First-principles data

crystal, symmetry, case, functional, result
KMgSb, P4/nmm, "-4.5% biaxial strain in the (001) plane, other dimensions held", PET-MAD-S 1.6 (machine-learned potential), "energy relative to the unstrained cell 27.39 meV/atom; mean in-plane stress, positive in tension -3.416 GPa"
MgO3Sn, "R32, no. 155", "ε_[11-20] = +1.2%, uniaxial", LDA, "energy relative to the unstrained cell 1.101 meV/atom; uniaxial stress, positive in tension 2.715 GPa"